crystal, system, method, remark, net Bader charge of the reacting Si atom at the TS [e], net Bader charge of the reacting O atom at the TS [e]
non-crystalline SiO₂ with 4.1 surface OH groups per square nanometer, "reaction C8H18O3P* + H2 → OctPO3H2 + H* at a full inhibitor layer of octylphosphonic acid (bound by OctPO3H2 + OH* → PC8H18O3* + H2O; 4.1 per nm²), A = 1.45 nm² per cell", r2SCAN+rVV10, one patch of a glass that a learned potential made; the reference surface relaxed to a lower form; the slab has a lower form, 3.34, -1.50